* low-density amorphous InGaZnO4 (5.24 g/cm³), Zn atom (bonded to 3 O and 1 H; to 4 O without the defect; 1.74 Å from the defect) at an O vacancy holding one H (charge +1; as H on metal; the missing O was bonded to 1 Ga and 2 Zn; nearest metals Ga at 1.9 Å, Zn at 2.1 Å, Zn at 2.2 Å, Zn at 3.0 Å and Ga at 3.0 Å): r2SCAN meta-GGA (remark: not checked against measurements; a learned potential made the glass; includes a lasting rearrangement of the glass; without the cell's charged background, about 0.2 eV higher per unit of positive charge; with the core hole its sign may differ) initial-state contribution to the Zn 1s binding energy shift from the average over Zn atoms in the defect-free film 0.92 eV, initial-state contribution to the Zn 1s binding energy shift, referenced to the same atom with no defect present 0.82 eV